{"compound": "AgSn2", "space_group": "Fm-3m, no. 225", "system": "using the CuSn2 cell parameters", "method": "LDA", "remark": "doubtful", "DOS within ~0.2 eV of E_F [states/eV per atom]": 0.435, "⟨v_F⟩ [10⁵ m/s]": 11.23}
{"compound": "MnInSn", "space_group": "I4mm, no. 107", "method": "WC", "DOS within ~0.2 eV of E_F [states/eV per atom]": 0.674, "⟨v_F⟩ [10⁵ m/s]": 4.965, "spin polarization near E_F [%]": -26.98, "largest local magnetic moment (spin contribution) [Bohr magnetons]": 3.211}
{"compound": "Ni3PdIn4", "space_group": "Im-3m, no. 229", "method": "LDA", "remark": "doubtful", "DOS within ~0.2 eV of E_F [states/eV per atom]": 0.387}
{"compound": "ZrTiAg", "space_group": "I4mm, no. 107", "system": "-2% [100] uniaxial strain", "method": "TM", "DOS within ~0.2 eV of E_F [states/eV per atom]": 0.754, "⟨v_F⟩ [10⁵ m/s]": 3.097, "elastic strain energy [meV atom⁻¹]": 2.767, "uniaxial stress σ (positive in tension) [GPa]": -2.216}
{"compound": "Ag7Cu", "space_group": "Fm-3m, no. 225", "system": "using the Pt7Cu cell parameters", "method": "LAK", "DOS within ~0.2 eV of E_F [states/eV per atom]": 0.254}
{"compound": "Hf2MoSb", "space_group": "P4/mmm, no. 123", "method": "rVV10", "DOS within ~0.2 eV of E_F [states/eV per atom]": 0.733, "⟨v_F⟩ [10⁵ m/s]": 4.115}
{"compound": "BaAg2SnO4", "space_group": "I222, no. 23", "method": "PBEsol+D3(BJ)", "DOS within ~0.2 eV of E_F [states/eV per atom]": 0.052}
{"compound": "NbTiN", "space_group": "P4/nmm, no. 129", "method": "HSE12+SOC", "DOS within ~0.2 eV of E_F [states/eV per atom]": 0.288}
{"compound": "Mg3Nb2", "space_group": "R-3m", "method": "r2SCAN+SOC", "DOS within ~0.2 eV of E_F [states/eV per atom]": 0.731}
{"compound": "Mo2RuNi", "space_group": "Pmm2, no. 25", "method": "optB86b-vdW", "DOS within ~0.2 eV of E_F [states/eV per atom]": 1.019, "⟨v_F⟩ [10⁵ m/s]": 3.467}
{"compound": "Ag5Pt", "space_group": "Pmmm, no. 47", "method": "GAM", "DOS within ~0.2 eV of E_F [states/eV per atom]": 0.299}
{"compound": "YTa2Ga4", "space_group": "I4/mmm, no. 139", "method": "r2SCAN", "DOS within ~0.2 eV of E_F [states/eV per atom]": 0.369}
{"compound": "SrAg2Y", "space_group": "Fm-3m", "method": "WC", "DOS within ~0.2 eV of E_F [states/eV per atom]": 0.745, "⟨v_F⟩ [10⁵ m/s]": 5.263}
{"compound": "Nb3Ru", "space_group": "Fm-3m", "system": "at 10 GPa", "method": "HSE06", "DOS within ~0.2 eV of E_F [states/eV per atom]": 0.438, "⟨v_F⟩ [10⁵ m/s]": 6.695}
{"compound": "full-Heusler FeCo2Ga", "system": "+2.4% equibiaxial strain in (001), other strain components zero", "method": "r2SCAN", "DOS within ~0.2 eV of E_F [states/eV per atom]": 0.537, "⟨v_F⟩ [10⁵ m/s]": 4.008, "spin polarization near E_F [%]": -32.28, "largest local magnetic moment (spin contribution) [Bohr magnetons]": 3.007, "elastic strain energy [meV atom⁻¹]": 16.95, "average in-plane stress (tensile positive) [GPa]": 9.005}
{"compound": "MgIr2Sn2", "space_group": "P-3m1", "system": "+1.5% biaxial strain in the (11-20) plane", "method": "r2SCAN", "DOS within ~0.2 eV of E_F [states/eV per atom]": 0.374, "elastic strain energy [meV atom⁻¹]": 6.073, "average in-plane stress (tensile positive) [GPa]": 3.388}
{"compound": "AgZr6Al", "space_group": "P4/mmm, no. 123", "method": "BEEF-vdW", "DOS within ~0.2 eV of E_F [states/eV per atom]": 1.008}
{"compound": "AuMnS2", "space_group": "R-3m, no. 166", "method": "TASK", "DOS within ~0.2 eV of E_F [states/eV per atom]": 0.466, "⟨v_F⟩ [10⁵ m/s]": 3.678, "spin polarization near E_F [%]": 43.03, "largest local magnetic moment (spin contribution) [Bohr magnetons]": 3.628}
{"compound": "SrPdIn", "space_group": "C2/m, no. 12", "method": "vdW-DF-cx", "DOS within ~0.2 eV of E_F [states/eV per atom]": 0.580}
{"compound": "Ru3NiAl4", "space_group": "Pmmm, no. 47", "method": "BLYP", "DOS within ~0.2 eV of E_F [states/eV per atom]": 0.495}
{"compound": "rock-salt ZrN", "space_group": "Fm-3m", "system": "-3% uniaxial strain along [111]", "method": "LDA", "DOS within ~0.2 eV of E_F [states/eV per atom]": 0.301, "⟨v_F⟩ [10⁵ m/s]": 10.64, "elastic strain energy [meV atom⁻¹]": 11.37, "uniaxial stress σ (positive in tension) [GPa]": -10.32}
{"compound": "Zr2TaIr", "space_group": "P42/mmc, no. 131", "system": "using the Ti2TaIr cell parameters", "method": "HSEsol", "DOS within ~0.2 eV of E_F [states/eV per atom]": 0.615}
{"compound": "Sr3PdAl3Ge2", "space_group": "P-62m", "method": "r2SCAN", "remark": "doubtful", "DOS within ~0.2 eV of E_F [states/eV per atom]": 0.415}
{"compound": "Ru2O2IBr3", "space_group": "P1, no. 1", "method": "r2SCAN+rVV10", "DOS within ~0.2 eV of E_F [states/eV per atom]": 0.328}